Simulation summary

[hybrid DFT (HSE06)] CaRuSn in P4/nmm (remark: doubtful: it includes the strain energy of another functional's geometry): formation energy from the elements = -0.47 eV/atom
[DFT (r2SCAN)] Ba1 Br2 H2 O7 in C2/c, monoclinic: formation energy from the elements = -0.86 eV/atom [observed: formation enthalpy = -243.84 kcal/mol (298 K)]
[r²SCAN+rVV10] Co4 Ga1 In1 Y4 in C2, monoclinic: formation energy from the elements = -0.29 eV/atom
[DFT (LDA)] Ca2 Cu1 Ni1 in R3m, rhombohedral (remark: doubtful: it includes the strain energy of another functional's geometry): formation energy from the elements = -0.11 eV/atom